* ZrPtS4 (P-3m1): MACE-MPA-0+D3(BJ) (machine-learned potential) volume 19.9 Å³/atom
* CdSn5O6 (cadmium tin oxide) (Cm), under uniaxial strain of +1.5% in the [100] direction: PBE+D3(BJ) energy relative to the unstrained cell 0.843 meV/atom, uniaxial stress, positive in tension 1.111 GPa
* In2GaAlO6 (indium gallium aluminum oxide) (P-6m2), (0001) in-plane biaxial strain of -1%: PBEsol calculated smallest direct gap 2.006 eV
* Fe2Co3Ni3 (Pmmm), +1.2% uniaxial strain along [100]: PET-OMat-S (machine-learned potential) volume 11.0 Å³/atom